compound & symmetry & functional & D$_{calc}$ [g/cc] & energy above the convex hull of competing phases [meV atom⁻¹] & cohesive energy [eV per atom] & Fermi-level density of states [per eV per atom] \\
\hline
C$_2$Re$_3$W & P-6m2, #187 & r2SCAN & 18.12 & 14 & 7.72 & 0.23 \\